trigonal Hf2 Nb1 O6 (P$\bar{3}$m1) by DFT (PBE) (remark: doubtful: it includes the strain energy of another functional's geometry) -> formation enthalpy -3.00 eV atom⁻¹